DFT results

GaAl$_{3}$AsSb$_{3}$ (#160), ε = +3% along [1$\bar{1}$00], all other strain components zero
functional: PBEsol
remark: without LO-TO splitting
ω$_{max}$(Γ): 341 cm^-1

YbOCl (R-3m), at 2 GPa
functional: HSE06+D3(BJ)
volume: 17.3 Å3/atom

L12-ordered Fe$_{3}$Pt, (111) biaxial strain, ε = +1.5%
functional: HSE06
remark: doubtful: the cells may be in different spin or electronic states, so their differences needn't come from the stated change
lowest zone-centre optic mode frequency (negative when imaginary): 157.2 cm^-1

Hf2SnS2Se4 (P3m1)
functional: rVV10
remark: without LO-TO splitting
ω$_{max}$(Γ): 307 cm^-1